Task: estimate the r²SCAN result for an isolated sheet of SnGeSe4.
Answer: ionization energy 6.15 eV